1. monoclinic LaCoF5 [#15]: r2SCAN+U mean atoms-in-molecules (AIM) charge on La 2.39 e, mean atoms-in-molecules (AIM) charge on Co 1.56 e, mean atoms-in-molecules (AIM) charge on F -0.79 e
2. BaRh [R-3m]: r2SCAN+rVV10 real dielectric function ε1(633 nm) 1.9, imaginary part of the dielectric constant at a wavelength of 633 nm 12